Simulation summary

## V3In (Pm-3n), at 6 GPa
HSEsol+SOC results
density of states within about 0.2 eV of the Fermi level: 1.227 states/eV per atom

## Sr2LaNbO6 (I4/m)
MS-B86bl results
energy of formation: -2.91 eV per atom

## PdAuZn (No. 8), under biaxial strain of -2.25% in the (001) plane
r²SCAN results
longest distance from Zn to its first shell of neighbours: 3.075 Å
strain normal to the (001) plane: 2.950 %

## SnGeSiO6 (P312), -1.5% biaxial strain in the (0001) plane
PBEsol results
lowest optical phonon at the zone centre (negative if imaginary): 204.5 cm⁻¹
mean electronic relative permittivity: 4.166
long-wavelength refractive index (mean over directions): 2.041
birefringence (extraordinary less ordinary index): -0.016

## YNiHgSi₂ (No. 119)
SOGGA results
density of states within about 0.2 eV of the Fermi level: 0.240 states/eV per atom

## CsRbCaCl₄ (No. 107), under biaxial strain of +2.4% in the (001) plane
PBEsol results
mean electronic relative permittivity: 2.544
long-wavelength refractive index (mean over directions): 1.595
birefringence (extraordinary less ordinary index): 0.008

## thiophosphoryl fluoride (No. 31), P = 0.5 GPa
r2SCAN+D3(BJ) results
calculated band gap: 5.17 eV

## LuCu₄Au (No. 216)
r2SCAN+rVV10 results
volume: 14.1 Å³ per atom

## BaCu2HfS4 (I222)
SCAN results
calculated smallest direct gap: 1.795 eV

## Li₂TlPO₄ (No. 121), ε_[100] = -0.5%, uniaxial
LAK results
energy relative to the unstrained cell: 0.011 meV/atom
uniaxial stress, positive in tension: -0.153 GPa

## CsNaPdH₂ (No. 107), under biaxial strain of -1.5% in the (001) plane
r2SCAN+D3(BJ)-ATM results
calculated band gap: 0.56 eV

## Ga₂Al₂As₃Sb (No. 35)
GFN1-xTB (tight binding) results
bulk modulus: 60 GPa